First-principles data

| crystal | symmetry | method | remark | magnetic moment [μB per atom] |
|---|---|---|---|---|
| orthorhombic CoWB | #62 | r2SCAN meta-GGA | - | 0.00 |
| triclinic V3InO8 | #1 | r²SCAN+U | - | 0.17 |
| YAuGa6 | P4/mmm | r2SCAN meta-GGA | - | 0.00 |
| tetragonal Al9Sc2Y | #123 | r2SCAN meta-GGA | - | 0.00 |
| cubic GaCu3 | #225 | r2SCAN meta-GGA | - | 0.00 |
| tetragonal Ga2Co | #123 | r2SCAN meta-GGA | - | 0.02 |
| orthorhombic PtHo2BaO5 | #62 | r2SCAN meta-GGA | 4f moments left out | 0.00 |
| tetragonal GaCaKNF | #129 | r2SCAN meta-GGA | - | 0.00 |
| monoclinic W2BaO6 | #12 | r²SCAN+U | the magnetic order is undecided | 0.22 |
| Ca5Y3Te8 | P4/mmm | r²SCAN+rVV10 | - | 0.00 |
| monoclinic SnPt2O6 | #6 | r2SCAN meta-GGA | - | 0.00 |
| rhombohedral Ga2CaSi2As2 | #166 | r2SCAN meta-GGA | - | 0.00 |
| HfTe5 | Cmcm | vdW-DF3-opt2 | - | 0.00 |
| cubic AlRhNb6 | #200 | r2SCAN meta-GGA | - | 0.00 |
| hexagonal SnSr2O4 | #189 | r2SCAN meta-GGA | - | 0.00 |
| hexagonal Zn5Pd | #189 | r2SCAN meta-GGA | - | 0.00 |
| triclinic OF8S | #1 | r²SCAN+rVV10 | - | 0.00 |
| cubic AlRu2Ge | #225 | r2SCAN meta-GGA | - | 0.00 |
| orthorhombic ZrY2O5 | #63 | r2SCAN meta-GGA | - | 0.00 |
| tetragonal Zr4CN3 | #139 | DFT (PBEsol) | - | 0.00 |
| rhombohedral PtI2 | #148 | HSE06+D3 | - | 0.00 |
| orthorhombic InRb2CsAs2 | #72 | r²SCAN+rVV10 | - | 0.00 |
| hexagonal ReWSi2 | #187 | r2SCAN meta-GGA | - | 0.00 |
| rhombohedral Mo3P2Te2 | #160 | r²SCAN+D4 | - | 0.00 |